Benchmark for cubic Ca3N2

Band gap. In the lab it is 1.55 eV (α, anti-bixbyite). Calculations give 1.50 eV with r2SCAN+rVV10, 2.05 eV with HSE06, 2.11 eV with r2SCANh, 1.54 eV with r2SCAN and 2.19 eV with GW (G0W0 from r2SCAN).

Density. Measurements give 2.63 g/cm³ (given as specific gravity), 2.54 g/cm³ (cubic) and 2.67 g/cm³ (cubic, 298 K). Calculations give 2.66 g/cm³ with r2SCANh, 2.66 g/cm³ with r2SCAN and 2.68 g/cm³ with r2SCAN+rVV10.

Formation energy. Measurements give -439.6 kJ/mol, or -0.9112 eV/atom (formation enthalpy, 298 K), -105 kcal/mol, or -0.911 eV/atom (formation enthalpy, 298 K) and -103.2 kcal/mol, or -0.895 eV/atom (formation enthalpy). Calculations give -0.953 eV/atom with r2SCAN, -0.999 eV/atom with r2SCAN+rVV10 and -0.927 eV/atom with r2SCANh.